Q: What does PET-MAD-S 1.6 (machine-learned potential) give for Zn2Hg2S3Te (R3m, No. 160) (remark: without LO-TO splitting)?
A: The ω_max(Γ) is 314 cm⁻¹.

Q: What does DFT (r2SCAN) give for Ta2MoRu8Ni (P3m1, No. 156)?
A: The formation enthalpy is 0.08 eV per atom.

Task: estimate the DFT (PBEsol) result for PtIn2 (I4/mcm).
Answer: B_0 111 GPa

Q: What does MACE-MPA-0 (machine-learned potential) give for OsPt4Ni3 (I4/mmm)?
A: The B_0 is 248 GPa.

Task: estimate the hybrid DFT (HSE06) result for V7Ru (I4/mmm, No. 139) (-4.5% uniaxial strain along [001], other dimensions held).
Answer: electronic density of states near the Fermi level (within about 0.2 eV) 0.702 states/eV per atom, strain energy per atom 26.04 meV per atom and tension-positive uniaxial stress -16.08 GPa

Q: What does DFT (r2SCAN) give for TiNbMoAl2 (P-1, No. 2) (+2% uniaxial strain along [001])?
A: The volume per atom is 16.2 A^3/atom.

Task: estimate the GLLB-SC result for TlHBr2 (I4/mcm) (+4.5% shear strain between [110] and [001]).
Answer: directional harmonic mean hole mass ⟨1/m_h*⟩⁻¹ 0.714 mₑ

Task: estimate the hybrid DFT (HSE06) result for In4Al3N7 (R3m).
Answer: calculated direct band gap 2.487 eV and directional harmonic mean hole mass ⟨1/m_h*⟩⁻¹ 0.658 mₑ

Task: estimate the r2SCAN+D3(BJ) result for GaAl6NAs6 (Cm, No. 8) (on the lattice of GaAl6NP6).
Answer: calculated bandgap 0.74 eV

Task: estimate the hybrid DFT (HSE06) result for Nb4GaC2 (R-3m).
Answer: volume per atom 14.2 A^3/atom

Q: What does G0W0+BSE give for hexagonal La2O3?
A: The refractive index at 589 nm including excitonic effects is 2.163.
Experiment gives it a refractive index of 2.03 (at 589 nm, only one index listed).

Q: What does hybrid DFT (HSE06) give for Sn (P43212, No. 96)?
A: The calculated direct band gap is 0.482 eV.
When Sn (α (gray tin), Fd-3m) is measured, the band gap is 0.0 eV (zero-gap).

Task: estimate the DFT (r2SCAN) result for Hf3TaFe4 (P4/mmm).
Answer: magnetization M 0.15 μB per atom

Task: estimate the hybrid DFT (HSE06) result for Ca6Tl2O (Fm-3m, No. 225).
Answer: volume per atom 27.7 A^3/atom

Q: What does DFT (r2SCAN) give for ordered Sn0.4Ge0.6Se (Immm, No. 71) (+3% biaxial strain in the (001) plane)?
A: The strain energy per atom is 14.85 meV per atom and the direction-averaged in-plane stress σ_ip (positive for tension) is 3.208 GPa.

Task: estimate the hybrid DFT (HSE06) result for ordered Ge1.5Si0.5C3 (R3m, No. 160).
Answer: calculated bandgap 0.00 eV